Simulation summary

crystal & symmetry & case & theory & remark & maximum change in position of a host atom [Å] \\
\hline
Sr2Pt4Ga3Sn & P-4m2 & neutral Sn interstitial, 30-atom cell & r²SCAN & doubtful: a label or description may not fit the structure that was computed & 2.492 \\
CuMoTiHf & P4mm & neutral missing Hf atom, cell size N_atoms = 32 & r²SCAN & - & 0.066 \\
Ir2Sc2O7 & Fd-3m & neutral O self-interstitial, cell size N_atoms = 44 & r²SCAN & - & 0.269 \\
ZnCu2CaBa2O6 & P4/mmm & neutral Zn self-interstitial, cell size N_atoms = 48 & r²SCAN & doubtful: the cell, or its vacuum, may be too small for this result & 0.771 \\
Sn3Y10Te3 & P-62m & neutral Te self-interstitial, cell size N_atoms = 32 & r²SCAN & - & 0.220 \\
ZrLa6O12 & R-3 & neutral La self-interstitial, cell size N_atoms = 38 & r²SCAN & - & 0.439 \\
TlCu4S3 & P4/mmm & neutral Cu self-interstitial, cell size N_atoms = 32 & r²SCAN & doubtful: the result may have an error that comes from the set-up or the analysis & 1.655 \\
LaHfP2 & R-3m & neutral B interstitial, 28-atom cell & r²SCAN & - & 0.418 \\
CdHgZn6Se8 & P-42m & neutral Cd interstitial, 32-atom cell & r²SCAN & - & 2.802 \\
Sr2RhPt3Si4 & P-4m2 & neutral Rh interstitial, 30-atom cell & r²SCAN & - & 0.644 \\
cadmium oxide & P63mc & neutral O self-interstitial, cell size N_atoms = 32 & r²SCAN & - & 0.909 \\
TaHf5C2 & P3m1 & neutral H at an interstitial site, cell size N_atoms = 32 & r²SCAN & - & 0.057 \\
VTi3HfN5 & Cm & neutral H at an interstitial site, cell size N_atoms = 30 & r²SCAN & - & 0.158 \\
CaLaCuTe3 & Cmcm & neutral Cu interstitial, 36-atom cell & r²SCAN & - & 0.329 \\
Zn2Mg2CsAs3 & P-4m2 & neutral Ar at an interstitial site, cell size N_atoms = 32 & r²SCAN & - & 1.149 \\
Sn3PbBa4O12 & Im-3m & neutral Li at an interstitial site, cell size N_atoms = 40 & r²SCAN & - & 0.316 \\
Sn2Pt9Sb & P4/mmm & neutral Sn self-interstitial, cell size N_atoms = 24 & r²SCAN & - & 1.174 \\
Sn3Ir4La2Ge & P-4m2 & neutral Ir self-interstitial, cell size N_atoms = 30 & r²SCAN & - & 1.293 \\
Sn2Pt4LaCa & P-6m2 & neutral Ca self-interstitial, cell size N_atoms = 32 & r²SCAN & - & 0.629 \\
VCrP2O8F2 & P-1 & neutral Cr self-interstitial, cell size N_atoms = 28 & PBEsol & - & 0.420 \\
CoW3B3 & Cmcm & neutral B self-interstitial, cell size N_atoms = 42 & r²SCAN & - & 0.338 \\
RuYb2H6 & Fm-3m & neutral He at an interstitial site, cell size N_atoms = 36 & r²SCAN & - & 0.031 \\
Ti2CSb & R-3m & neutral O interstitial, 28-atom cell & r²SCAN & - & 0.620 \\
HgC4N2H4Br2 & C2/m & neutral missing C atom, cell size N_atoms = 26 & r²SCAN+D3(BJ) & - & 1.147 \\